First-principles data

| compound | symmetry | system | theory | remark | result |
|---|---|---|---|---|---|
| Ba3Sb2O(010) slab | Pbam, No. 55 | Ba termination above O | r²SCAN+rVV10 | - | empty surface state depth below E_C 0.11 eV; mean tensile surface stress (τ_11 + τ_22)/2 0.4 N/m |
| Cd4ZnS5 | R3m, No. 160 | cadmium vacancy, site 3a at 0 0 0.2 | r²SCAN with HSE06 band edges | further charges may be stable | number of unpaired spins in charge state +4 0.00; number of unpaired spins in charge state +2 0.00; number of unpaired spins in charge state -1 1; number of unpaired spins in charge state -2 0.00 |
| Hf2Te | C2/m | (001) surface, ending in HfTe over Te | r2SCAN meta-GGA | - | mean tensile surface stress (τ_11 + τ_22)/2 -0.4 N/m |
| Ba2SrSeO6 | Fm-3m, No. 225 | lanthanum-for-strontium substitution, in the growth that favours it most | r²SCAN with HSE06 band edges | - | defect formation energy at mid-gap 0.60 eV |